PbAgY in P-62m, #189, (11-22) slab; r2SCAN meta-GGA; surface energy 1.06 J m-2
Bi2Cd in Pnnm, #58; r2SCAN+rVV10; calculated density 9.63 g/cc; E_compound − E_competing phases 77 meV atom⁻¹; E_coh 2.06 eV atom⁻¹; density of states at the Fermi energy 0.47 per eV per atom
OsHf3 in I-42m, #121; DFT (PBEsol); electron-phonon-coupling-weighted log-average phonon energy 7.8 meV; London magnetic penetration depth of the defect-free crystal 155 nm; clean-limit coherence length 11 nm; superconducting gap anisotropy on the Fermi surface 17 %; electron–phonon coupling constant times mean square phonon energy 131 meV²
CdGeO3 (cadmium metagermanate) in C2/c, #15, (110) slab; r2SCAN meta-GGA; surface energy 0.76 J m-2
LaTh3Sb4 in Cmmm; r2SCAN meta-GGA; e-ph-limited resistivity at 300 K, minimised over current direction 22.10 μΩ-cm
Ti3MoC3 in Cmcm; r2SCAN meta-GGA; bulk resistivity at room temperature 39.8 μΩ-cm
Mn3(AsO4)2 (manganese(II) arsenate) in I-4, #82, temperature: 300; HSE06 hybrid DFT (remark: without scattering by spins); phonon thermal conductivity in the direction of highest conductivity at 300 K from HSE06 Boltzmann transport calculations 1.64 W/m-K; orientation-averaged phonon thermal conductivity at 300 K excluding phonon-isotope scattering (BTE with the HSE06 hybrid functional) 1.42 W/m-K; a-axis lattice thermal conductivity at 300 K (BTE, HSE06) 1.64 W/m-K; lattice contribution to the thermal conductivity along b at 300 K (Boltzmann transport, HSE06 hybrid functional) 1.64 W/m-K; c-axis κl at T = 300 K obtained by solving the BTE at the HSE06 level 0.97 W/m-K
In3SbSe6 in P-1, #2; HSE06 with spin-orbit coupling where it matters, at 300 K; conduction-band DOS effective mass from HSE06 0.94 mₑ
NbTmSr2O6 in Imm2, #44, gap: HSE06, wavelength: 193, thickness: 500; r2SCAN with independent particles and HSE06's gap; polarization-dependent absorption edge shift 0.23 eV; linear absorption coefficient at a wavelength of 193 nm 97.31 per μm; photovoltaic efficiency limit for an absorber thickness of 500 nm 0.0 %; high-frequency dielectric constant ε∞ in the independent-particle approximation 3.98; Abbe number (νd) 31.7
chalcopyrite copper aluminum disulfide; HSEsol; net magnetization 0.00 μB per atom
LuP3O9 (lutetium metaphosphate) in Cc, #9; r2SCAN+rVV10 (remark: without LO-TO splitting); highest-frequency Γ mode without LO–TO splitting 1330 cm⁻¹
ScAs3S6 in R-3, #148; HSE06 hybrid DFT; calculated Eg 2.39 eV